{"formula": "LiTi18Ga6C6", "sg": "Cm", "case": "nonmagnetic calculation", "xc": "DFT (r2SCAN)", "V/N [A^3/atom]": 14.0}
{"formula": "Sn(SCN)F", "sg": "Pnma", "xc": "evGW0 from r²SCAN", "smallest direct gap from eigenvalue self-consistent GW0 [eV]": 5.18}
{"formula": "Ru2Si3", "sg": "Pbcn", "case": "interstitial Ni", "xc": "the study of a defect (r²SCAN, against HSE06's band edges)", "ΔEf of the defect at midgap under optimal growth conditions for its formation [eV]": 0.70, "formation energy of the interstitial with the Fermi level at midgap, referenced to the pure element [eV]": 0.13}
{"formula": "GdCoSi", "sg": "Pnma", "xc": "DFT (r2SCAN)", "ΔHf [eV per atom]": -0.60}
{"formula": "Ta4BeB3(213) surface", "sg": "Amm2", "xc": "DFT (r2SCAN)", "surface energy [J/m2]": 3.71}
{"formula": "quartz-type BPO4", "sg": "P3121", "xc": "r²SCAN+rVV10", "ΔHf [eV per atom]": -2.50}
{"formula": "Cu2GeO3", "sg": "Cc", "xc": "DFT (r2SCAN)", "shear modulus [GPa]": 24, "Young's modulus E [GPa]": 65}
{"formula": "Cs2CoO3", "sg": "Cmce", "xc": "r²SCAN+U", "V/N [A^3/atom]": 21.7}